Simulation summary

We ran DFT (r2SCAN) on Sc2AgC [R-3m, No. 166] and found that its net magnetic moment μ is 0.25 Bohr magnetons per atom.
When YZn6Ga6 [Immm, No. 71] is calculated with DFT (r2SCAN), the perceptual lightness L* is 90, the a* is 1, the b* value is 0.00 and the CIE 1976 a,b chroma is 1.
When BiNiRhO6 [P4_2nm, No. 102] is calculated with r²SCAN+U, the E above hull is 55 meV per atom, the ρ is 7.51 g cm⁻³ and the heat of formation with spin-orbit effects included is -0.929 eV per atom.
We ran r²SCAN+rVV10 on Ba6As2IBr3 [C2/m, No. 12] and found that its principal EFG component Vzz at the As site is 1.98 ×10²¹ V/m², its EFG asymmetry (As) is 0.88, its absolute value of eQV_zz/h at the arsenic nucleus is 14.9 MHz, its frequency of the uppermost As NQR line is 8.38 MHz, its principal EFG component Vzz at the I site is 2.73 ×10²¹ V/m² and its EFG asymmetry (I) is 0.54.